Calculated properties

VMo6 (space group R-3m) / DFT-PBEsol / volume per atom 15.0 Å3/atom